{"compound": "amorphous multicomponent oxide with In, Ga and Zn cations in a mole ratio of 3:1:2", "system": "O atom (bonded to 3 In and 1 Zn; 3.78 Å from the defect) at an O vacancy (charge 0; the missing O was bonded to 4 In; nearest metals In at 1.7 Å, In at 2.1 Å, In at 2.2 Å, In at 2.4 Å and Ga at 3.4 Å)", "method": "r²SCAN", "remark": "such values missed their lab check; a learned potential made the glass; includes a lasting rearrangement of the glass", "quadrupole coupling C_Q of ¹⁷O [MHz]": -2.20, "field-gradient asymmetry η": 0.68}
{"compound": "amorphous multicomponent oxide with In, Ga and Zn cations in a mole ratio of 1:2:1", "system": "O atom (bonded to 1 In, 1 Ga and 1 Zn; 3.23 Å from the defect) at an O vacancy (charge +2; the missing O was bonded to 3 In; nearest metals In at 2.3 Å, In at 2.5 Å, In at 2.7 Å, Ga at 3.3 Å and Ga at 3.9 Å)", "method": "HSE06 on r2SCAN geometries", "remark": "such values missed their lab check; a learned potential made the glass", "quadrupole coupling C_Q of ¹⁷O [MHz]": 5.63}
{"compound": "low-density non-crystalline InGaZnO4 (mass density 4.75 g/cm³)", "system": "O atom (bonded to 1 In, 1 Ga and 1 Zn at 1.86 to 2.09 Å), pristine structure from quench run 5", "method": "LAK on r2SCAN geometries", "remark": "such values missed their lab check; a learned potential made the glass", "quadrupole coupling C_Q of ¹⁷O [MHz]": 5.01}
{"compound": "amorphous multicomponent oxide with In, Ga and Zn cations in a mole ratio of 5:1:6", "system": "O atom (of a hydroxyl; neighbours Zn at 2.02 Å (which has 4 O), In at 2.13 Å (5 O), In at 2.52 Å (6 O); H at 1.014 Å; 1.01 Å from the defect) at interstitial H (charge +1; as a hydroxyl; nearest metals Zn at 2.5 Å, In at 2.5 Å, Ga at 2.6 Å, Zn at 2.7 Å and Zn at 3.0 Å)", "method": "HSE06 on r2SCAN geometries", "remark": "such values missed their lab check; a learned potential made the glass; includes a lasting rearrangement of the glass; the sign means little, as η is near 1", "quadrupole coupling C_Q of ¹⁷O [MHz]": 3.37, "field-gradient asymmetry η": 0.93}